First-principles data

crystal  system  functional  remark  lower limit of log10 of the uptake rate on Cu(111) over that on SiOCH (150 °C)  lower limit of log10 of the uptake rate on Cu(111) over that on SiOCH (250 °C)  lower limit of log10 of the uptake rate on Cu(111) over that on SiOCH (350 °C)  upper limit of log10 of the uptake rate on Cu(111) over that on SiOCH (150 °C)  upper limit of log10 of the uptake rate on Cu(111) over that on SiOCH (250 °C)  upper limit of log10 of the uptake rate on Cu(111) over that on SiOCH (350 °C)
bare Cu(111) versus methylated amorphous SiO2 (a model of SiOCH), with 2.8 Si-CH3 and 1.4 OH per nm²  initial uptake of tetraisopropoxohafnium with no inhibitor, precursor at 10 Pa  transition-state theory on rev-vdW-DF2//r2SCAN+rVV10 (no better than guessing on published processes)  this method missed its lab check on sticking probabilities; first steps on ideal surfaces, not a film's selectivity; one patch of a glass that a learned potential made; the limits are for a further step that takes 1 s or no time; the slab may have a lower form; this approach missed its lab check on selectivity; uptake on Cu(111) may be too high  -2.8  -3.7  -3.5  0.0  -0.6  -0.8